With r2SCAN+rVV10 with HSE06 band edges, we obtain for the HfSi(110)/MnSe(100) contact (remark: this method failed a lab check: a barrier's change between two metals on one substrate) an electron barrier of 0.99 eV and a hole barrier of 1.21 eV. Calculations on the ReSi/Si(001) interface, with segregated P with r2SCAN with HSE06 band edges (remark: this method failed its lab check) yield an electron barrier of 0.51 eV and a hole barrier of 0.61 eV. With r2SCAN meta-GGA, we obtain for Pt in place of Mo at the interface of MoSi2(110) on Si(111) (1.95×10¹⁴ per cm²) (remark: another sort of site lies lower; a nearly equal site gives another shift; a lone dopant may differ; an idealized interface; this method failed its lab check) an electron barrier of 0.20 eV and a hole barrier of 0.58 eV. With r2SCAN with hybrid band edges, we obtain for a-La0.7Y0.3O1.29N0.14/SiGe3 (remark: a learned potential made the glass; this method failed its lab check) an electron barrier of 1.809 eV and a hole barrier of 1.017 eV. Calculations on the LaNi2(110)/La2Hf2O7(110) contact with r2SCAN+rVV10 with HSE06 band edges (remark: this method failed a lab check: a barrier's change between two metals on one substrate) yield an electron barrier of 1.32 eV and a hole barrier of 4.58 eV. Calculations on the V3Sb/Ge(111) interface with r2SCAN with HSE06 band edges (remark: this method failed its lab check) yield an electron barrier of 0.52 eV and a hole barrier of 0.13 eV. Calculations on Fm-3m TaC(100) on R3m Ga3PO7(11-20) with r2SCAN+rVV10 with HSE06 band edges (remark: this method failed a lab check: a barrier's change between two metals on one substrate) yield an electron barrier of 1.53 eV and a hole barrier of 3.94 eV. With r2SCAN+rVV10 with HSE06 band edges, we obtain for BeAl2O4(100) with a Rh(001) overlayer an electron barrier of 5.37 eV.